First-principles data

Crystal & System & Method & Shortest bond from adsorbate Si to surface Ru [Å] & Shortest bond from adsorbate Si to surface Si [Å] & Shortest bond from adsorbate H to surface Ru [Å] & C-H bond length within the adsorbate [Å] & C-Si bond length within the adsorbate [Å] & Longest Si-H bond length within the adsorbate [Å] \\
\hline
SiH2CH3 adsorbed on Ru/Si-terminated CsCl-type RuSi(110) precovered with 3.1 PF3 per nm² & 0.97 nm² cell & rev-vdW-DF2 & 2.41 & 2.90 & 1.76 & 1.10 & 1.88 & 1.69 \\